carbon diselenide [No. 64], P = 3 GPa by DD-r²SCANH → calculated minimum direct band gap 2.509 eV
zirconium dialuminide [No. 180] by HSE06 (remark: without LO-TO splitting) → top zone-centre optical mode 304 cm-1
WNi7 intermetallic [No. 187] by HSE06 → calculated energy gap 0.0 eV
BaPt3Cu2 intermetallic [No. 191], ε_[0001] = -2.4%, uniaxial by LDA → average volume per atom 17 Å3/atom
CuFeP2 (copper iron phosphide) [No. 11] by r2SCAN → N(E) within ~0.2 eV of EF 0.372 states/eV per atom
Hf2RhZn3 intermetallic [No. 99], using the Hf2RhAu3 cell parameters by r2SCAN → mean nearest-neighbor separation 2.764 Å, average of the 10 shortest interatomic distances from the Zn site 2.881 Å
HfNb2P (hafnium niobium phosphide) [No. 63] by LDA (remark: doubtful: it includes the strain energy of another functional's geometry) → E_f -0.8 eV per atom
ordered Rb0.5Li0.5O3 [No. 12] by MACE-MPA-0 (machine-learned potential) (remark: doubtful: it relaxed to a cell whose proportions differ from the given one's by over 8%) → minimum optical phonon frequency ω_min at the Γ point (imaginary modes negative) -64.49 cm-1